Q: What does harmonic transition-state theory on r2SCAN+rVV10//rev-vdW-DF2 give for H loss from SiH3Cl* to give SiH2Cl* and H* on the Si-terminated (112) facet of tetragonal-phase WSi2 already carrying 8.0 Cl adatoms per nm² (1.24 nm² surface supercell) (remark: the same calculation in rev-vdW-DF2 missed its lab check on clean surfaces' barriers; the surface itself rearranges; the layer has a lower arrangement that the search missed; the layer rearranges into a higher form than its reference, and a lower one may exist; may include a further rebuilding of the surface)?
A: The lg(k_fwd/s⁻¹) at 200 °C is -5.0, the lg(k_fwd/s⁻¹) at 300 °C is -2.1 and the lg(k_fwd/s⁻¹) at 400 °C is 0.0.

Q: What does DFT (r2SCAN) give for a Zn atom (bonded to 4 O; 3.02 Å from the defect) at interstitial H (charge -1; as H on metal; nearest metals Zn at 1.6 Å, Ga at 2.1 Å, Ga at 2.4 Å, Zn at 3.0 Å and Zn at 3.1 Å) in amorphous GaZnO_x (Ga/Zn = 1/1) (remark: such values missed their lab check; a learned potential made the glass; usually not the lowest form at this charge)?
A: The ⁶⁷Zn C_Q is 25.2 MHz and the η_Q is 0.66.

Task: estimate the RPBE//rev-vdW-DF2 result for the reaction Rh(cod)(Cp)* → Rh(cod)* + (Cp)* on Rh(211) precovered with 11.2 H per nm² (1.78 nm² cell, cod: 1,5-cyclooctadiene) (remark: an adsorbate's ring lies on the surface, and has nearly left its metal; the barrier may be too high, as the path starts above the reactants' lowest state; the reactant is unbound in this method, so this means little).
Answer: intrinsic activation energy of the surface step, from the adsorbed reactant 1.31 eV

Task: estimate the PBE0-D3(BJ)//ωB97X-D3(BJ) result for the initial complex formed between Hf(OH)3I and H2O in the gas phase before protolytic cleavage to Hf(OH)4 and HI (multiplicity: singlet) (remark: not checked against measurements).
Answer: enthalpy relative to the separated reactants at 298 K -56.1 kJ/mol

Task: estimate the DD-r2SCAN result for the complex formed by substitutional gold and substitutional tin in Si (spin state with total moment 1 μB for defect charge 0 and 0 μB for defect charge -1) (remark: such values missed their lab check).
Answer: vertical emission energy for radiative capture of an electron by the defect in charge state 0 0.25 eV, vertical optical ionization energy, electron to the conduction band, initial charge state -1 0.52 eV, vertical emission energy for radiative hole capture at charge state -1 0.63 eV and vertical optical ionization energy, hole to the valence band, initial charge state 0 0.90 eV

Q: What does DLPNO-CCSD(T)/CBS//B3LYP-D4 plus ωB97M-V/SMD solvation give for the aqueous cleavage of the Si-O bond of Si(NH2)(OH)2-OSiH3 (a cluster model of silicon oxynitride) by acid hydrolysis with H3O⁺ (3 further explicit waters, etchant at 1 mol/L, associative path) (remark: this method missed its lab check)?
A: The free energy of the H-transfer transition state TS3 relative to the isolated reactants at 25 °C is 13.4 kJ/mol.

Task: estimate the PBEsol on r2SCAN geometries result for Hf interstitial in a-Ir45Ta55 (atom relaxed after insertion at the largest voids, unweighted mean over sites) (remark: not checked against measurements; a learned potential made the glass).
Answer: solution energy with bulk hafnium as the reference state 0.20 eV and solution energy at the saddle point of the lowest-barrier hop, relative to bulk Hf 1.56 eV

Q: What does rev-vdW-DF2 give for the reaction Ti(C6H6)2(g) + 3 AlH3(N(CH3)3)(g) → Al3Ti(s) + C6H6(g) + 3 N(CH3)3(g) + CH3CH2CH3(g) + 5/4 C2H4(g) + 1/2 CH4(g) (remark: this method missed its lab check, putting depositions too far uphill)?
A: The reaction energy (electronic) is -3.52 eV, the reaction Gibbs energy at 200 °C with all gaseous species at partial pressures of 1 bar is -4.76 eV, the reaction Gibbs energy at 300 °C with all gaseous species at partial pressures of 1 bar is -5.15 eV and the reaction Gibbs energy at 400 °C with all gaseous species at partial pressures of 1 bar is -5.52 eV.

Task: estimate the DFT (r2SCAN) result for an O vacancy near the interface of HfO2/SiO2 on Si(001) (model 2) (a-HfO2, 4.6 Å from interface 3 = 2nd SiO2/HfO2 interface, 3×Hf coordination) (remark: one site in one model; one charge is only metastable; the glass itself may hold the carrier; not converged with the cell's size; a lower structure may be missing; the same calculation in HSE06 missed its lab check).
Answer: (+2/+1) charge transition level above the Si VBM 1.32 eV

Q: What does r2SCAN on r2SCAN+rVV10 geometries give for a surface W atom (bonded to 10 W, and to O of the adsorbate; level with the adsorbate-free surface's top heavy atom; one of 2 alike) beside the adsorbed product of the step H2O → OH* + H* (H2O dissociates at a bond to H) on clean W(110) (adsorbed at an areal density of 0.88/nm²) (remark: the product may have lower forms)?
A: The Bader effective charge of tungsten in the ground state is 0.21 e, the final-state partial charge on W from Bader analysis, including the charge of the core hole is -0.35 e and the spread of initial-state W 4f7/2 binding-energy shifts over like sites (maximum minus minimum) is 0.15 eV.

Task: estimate the DD-PBE0 + transition-state theory with r2SCAN prefactors result for interstitial H in a non-crystalline In-Al-Zn mixed oxide (In:Al:Zn = 3:1:2 by moles of metal) (154-atom supercell, sample 6) (remark: a learned potential made the glass; the activation energy is too high, to judge by measurements on In-Ga-Zn oxides).
Answer: log₁₀(D / cm² s⁻¹) in charge state +1 at 100 °C -15.4, log₁₀(D / cm² s⁻¹) in charge state +1 at 200 °C -12.5, log₁₀(D / cm² s⁻¹) in charge state +1 at 300 °C -10.7 and log₁₀(D / cm² s⁻¹) in charge state +1 at 400 °C -9.4

Task: estimate the hybrid DFT (HSE06) result for V_N defect in the interface region of Si3N4 on Si(001) (0.3 Å into the a-Si3N4 from interface 1) (remark: one site in one model; shallow levels aren't counted; the defect moves or rebonds away from this site).
Answer: stable defect charge state q from VBM to CBM of Si 1 e

Q: What does RPBE//rev-vdW-DF2 give for the reaction Mo(CH2CHCH2)Cp(CO)2* → Mo(CH2CHCH2)(CO)2* + (Cp)* on Mo(321) precovered with 1.8 (Cp) per nm² (1.67 nm² cell) (remark: the barrier may be far too high, as the path may not begin at the reactant's lowest pose; a lower path, on which other bonds change too, may exist; only an estimate, as no saddle converged)?
A: The E_TS − E(gas-phase reactant) is 3.58 eV.

Q: What does PBE0-D3(BJ)/SMD//B3LYP-D4 give for the reaction of H3O⁺(aq) with the low-k SiOCH model cluster Si(OH)3-CH3 that hydrolyzes the Si–C bond (6 extra explicit H2O, [etchant] = 1 M, dissociative mechanism) (remark: this method missed its lab check; probably too high, as the hydronium must stay beside the bond)?
A: The largest free energy barrier at 25 °C measured from the reactants or any preceding minimum is 166.0 kJ/mol and the log10 of the reaction rate per bond in 1/s from the Eyring equation at 25 °C with 1 M etchant is -16.3.

Q: What does DFT (r2SCAN) give for a substitutional chlorine impurity (Cl_O) in amorphous Ga2O3 (O site, d(Ga–O) = 1.79, 1.86, 1.98 Å in the defect-free cell) (remark: a learned potential made the glass; not checked against measurements; one site in one model)?
A: The reaction energy for filling the oxygen vacancy with ½Cl2 (charge state 0 → +1, Fermi level at the CBM, negative if favorable) is -0.37 eV.

Task: estimate the r2SCAN with a full core hole result for an O atom (neighbours Zn at 1.98 Å (which has 4 O), In at 2.10 Å (5 O), Zn at 2.12 Å (5 O), In at 2.23 Å (5 O)) in amorphous In-Zn oxide (In:Zn = 1:2) (defect-free, quenched sample 4, 1 eV broadening, energy scale calibrated to ZnO's measured peak) (remark: such values missed their lab check; a learned potential made the glass).
Answer: oxygen K-edge photoabsorption onset (defined by σ reaching 0.25 Mb) 531.51 eV, intensity-weighted mean energy of the O K-edge absorption (528–548 eV) 538.46 eV, X-ray absorption peak energy E_p (O K edge, 1st of 4 peaks) 534.0 eV, energy of the 2nd of 4 maxima in the oxygen K-edge X-ray absorption spectrum 537.0 eV, O K-edge photoabsorption peak location (no. 3 of 4) 541.9 eV and O K-edge XANES peak energy (peak 4 of 4) 544.8 eV

Task: estimate the harmonic transition-state theory on rev-vdW-DF2 result for the reaction Ru(C6H6)(chd)* → Ru(C6H6)* + chd* on Al/Ru-terminated RuAl(110) (chd: 1,3-cyclohexadiene) (remark: this method missed its lab check on barriers; the path may rise further; only an estimate, as no saddle converged).
Answer: lg(k_fwd/s⁻¹) at 200 °C 0.0, lg(k_fwd/s⁻¹) at 300 °C 2.2, lg(k_fwd/s⁻¹) at 400 °C 3.7, log₁₀(k_−1/s⁻¹), reverse step, per site with θ = 1 for each reacting adsorbate, T = 300 °C -19.1 and log10 of the probability of reaction per surface impingement from the gas at 300 °C -5.7

Task: estimate the rev-vdW-DF2 result for Nb(CH3)3Cl2* on NbSi2(10-12) (Si-terminated) with 5.2 I per nm² pre-adsorbed (1.53 nm² surface supercell).
Answer: net adsorbate charge (Bader partitioning of the electron density) -0.02 e, adsorbate-induced work function change -0.19 eV and harmonic ν_max of the adsorbate 3038 cm-1

Q: What does RPBE on r2SCAN geometries give for Mg on Si's site in RhSi (space group Pnma) (remark: not checked against measurements)?
A: The dissolution energy of Mg with elemental bulk Mg and Si as reference states is 1.37 eV.

Task: estimate the TASK on r2SCAN geometries result for crystalline GaSb (F-43m) containing 6.25 C_Sb impurities per hundred Sb sites (1.1×10²¹ cm⁻³) (non-SOC calculation, ordered array of charge-neutral dopants, undoped r2SCAN+rVV10 cell parameters) (remark: not checked against measurements).
Answer: Fermi velocity relative to that of the undoped band, corrected for supercell zone folding 0.94, spectral weight retained by the unfolded band at E_F 86 %, contribution of carbon orbitals to the band on the Fermi surface (FS) 1.2 % and contribution of the replaced host atom to the band at the Fermi surface before doping 4.8 %

Q: What does DFT (r2SCAN) give for the complex formed by a zinc-for-gallium substitution and a beryllium interstitial in GaN (charge +1, Cs symmetry, local vibrational mode: the 5th highest of 7, in a phonon gap)?
A: The KE(defect Be)/KE(mode) is 0.47, the squared amplitude of the normalised mass-weighted eigenvector on one N atom at a distance of 1.75 Å from the defect Be is 0.19, the mode kinetic energy fraction on N at 1.65 Å from the defect Be atom (higher value of 2 such neighbors) is 0.07, the fractional contribution to the mode's kinetic energy from the smaller contributor of 2 nitrogen atoms 1.65 Å from the defect's beryllium is 0.07, the greater of the fractional contributions to the mode kinetic energy from the 2 Ga neighbours 2.27 Å away from the Be of the defect is 0.03 and the fraction of the mode's kinetic energy on a Ga atom 2.27 Å from the defect's Be atom (smaller fraction of 2 such atoms) is 0.03.

Q: What does r2SCAN on r2SCAN+rVV10 geometries give for an O atom (in C6O5W; bonded to C, and to Al of the surface; O-C 1.21 Å, O-surface Al 1.94 Å) of reacted W(CO)6 (split into C6O5W (on Al and N) and O (on Al)) on bare (10-10) face of AlN (adsorbed at an areal density of 1.08/nm²) (remark: other products may be lower)?
A: The Bader effective charge of oxygen in the ground state is -1.32 e, the final-state partial charge on O from Bader analysis, including the charge of the core hole is -0.81 e and the Bader electron gain ΔN of the adsorbate in response to core ionization (overestimates the transferred charge) is 0.26.

Q: What does hybrid DFT (HSE06) give for an O vacancy holding one H (charge 0; as H on metal; the missing O was bonded to 1 In and 2 Ga; nearest metals Ga at 1.8 Å, Ga at 1.9 Å, In at 2.5 Å, In at 3.3 Å and Ga at 3.4 Å) in amorphous In-Ga oxide (In:Ga = 1:2) (remark: not checked against measurements; a learned potential made the glass)?
A: The energy relative to the average of the states with one more and one fewer electron (positive means this form is never stable) is 1.07 eV.

Q: What does rev-vdW-DF2 with HSE06 band edges give for a lithium-for-zinc substitution in ordered Mg0.5Zn0.5Se (space group No. 115) (ordered compound, μ_i set to the pure elements) (remark: not checked against measurements)?
A: The formation energy with the Fermi level at midgap is -0.34 eV and the equilibrium charge state for a mid-gap Fermi level is -1 e.

Task: estimate the HISS result for a vacancy of Hf next to a vacancy of O in monoclinic HfO2 (space group P21/c) (on the O site with 3 Hf neighbours at a mean 2.08 Å, net spin 0 μB at charge 0 and 1 μB at charge -1, in a metastable form at charge 0) (remark: a lower electronic state was found; one charge is never the lowest (negative U); the carrier changes its orbital on the way; one vibration describes it poorly; the host also self-traps holes; such barriers missed their lab check, and real ones can be far lower).
Answer: hole capture barrier E_b (classical, CCD, initial charge state q = -1) 0.59 eV and E_b (Marcus), hole capture, q = -1 0.18 eV

Q: What does LAK on r2SCAN geometries give for an O atom (bonded to 4 In; 3.78 Å from the defect) at an O vacancy holding one H (charge -1; as H on metal; the missing O was bonded to 1 In, 1 Ga and 1 Zn; nearest metals In at 1.7 Å, Ga at 1.8 Å, Ga at 2.7 Å, Ga at 3.1 Å and In at 3.7 Å) in amorphous 3:2:1 indium-gallium-zinc oxide (remark: such values missed their lab check; a learned potential made the glass; metals trap two of the electrons, and in HSE06 such forms are almost never as stable as charge +1; includes a lasting rearrangement of the glass; the sign means little, as η is near 1)?
A: The oxygen-17 quadrupolar coupling C_Q is -2.58 MHz.

Task: estimate the ωB97X-V result for the transition state of the gas-phase ligand exchange MoCp(CO)2(NO) + Al(CH3)3 → Mo(CH3)(CO)2(NO) + Al(CH3)2Cp (via the spin-singlet route).
Answer: imaginary-mode wavenumber (magnitude) 104 cm-1 and net Hirshfeld charge on the first reactant moiety 0.04 e

Q: What does DFT (r2SCAN) give for a Zn atom (bonded to 4 O; 3.17 Å from the defect) at interstitial H (charge -1; as a hydroxyl; nearest metals Zn at 2.3 Å, In at 2.6 Å, Ga at 2.8 Å, In at 2.9 Å and Zn at 3.0 Å) in amorphous 5:1:3 indium-gallium-zinc oxide (remark: such values missed their lab check; a learned potential made the glass; it may ionize in a larger cell; metals trap two of the electrons, and in HSE06 such forms are almost never as stable as charge +1)?
A: The ⁶⁷Zn C_Q is -13.8 MHz and the η_Q is 0.62.

Task: estimate the DFT (r2SCAN) result for the complex formed by a silicon-on-carbon antisite and a hydrogen interstitial in 4H-CSi (quasi-cubic (k) C site, total magnetic moment 1 μB for q = 0 and 0 μB for q = -1, metastable configuration for q = 0) (remark: one charge is never the lowest (negative U); such values missed their lab check).
Answer: lattice relaxation energy in charge state 0, starting from the relaxed structure of charge state -1 0.28 eV, Huang–Rhys factor for lattice relaxation after the charge-state change -1 → 0, evaluated in charge state 0 4.3, ħω_eff, charge state q = 0, along the 0/-1 configuration coordinate 54 meV, lattice relaxation energy in charge state -1, starting from the relaxed structure of charge state 0 0.31 eV, Huang–Rhys factor for lattice relaxation after the charge-state change 0 → -1, evaluated in charge state -1 4.5 and ħω_eff, charge state q = -1, along the 0/-1 configuration coordinate 57 meV

Q: What does TASK give for carbon interstitial near the heterointerface of an amorphous Al2O3 film on amorphous InGa3Zn2O8 (0.8 Å into the amorphous InGa3Zn2O8 from interface 2, bonded to 1 Ga + 2 O at charge +2, bonded to 1 Ga + 1 In + 1 O at charge 0) (remark: one site in one model; one charge is only metastable; the glass itself may hold the carrier; includes a wider rearrangement of the stack; the same calculation in HSE06 missed its lab check)?
A: The thermodynamic transition level ε(+2/+1) relative to the valence band maximum of amorphous InGa3Zn2O8 is 3.00 eV.

Task: estimate the rev-vdW-DF2 result for COOH adsorbed on Ir(111) precovered with 2.5 Me-amd per nm² (1.61 nm² cell, Me-amd: N,N'-dimethylacetamidinate) (remark: this method missed its lab check on clean surfaces).
Answer: formation energy referenced to gas-phase H2O, CH4 and H2 1.09 eV

Q: What does DFT (r2SCAN) give for an H atom (neighbours Zn at 1.62 Å (which has 3 O), Zn at 1.66 Å (3 O); nearest O at 2.45 and 2.49 Å) at an O vacancy with one H 3.0 Å away (charge -1; as H on metal; the missing O was bonded to 1 In and 3 Zn; the metals nearest to the vacant site are Zn at 1.4 Å, Zn at 1.5 Å, In at 2.1 Å, Zn at 2.5 Å and Zn at 3.2 Å) in amorphous In-Zn oxide (In:Zn = 1:3) (remark: such values missed their lab check, which had only other elements; a learned potential made the glass; it may ionize in a larger cell; metals trap two of the electrons, and in HSE06 such forms are almost never as stable as charge +1; the sign means little, as η is near 1)?
A: The ²H NMR quadrupolar coupling parameter C_Q is 0.054 MHz and the η_Q is 0.96.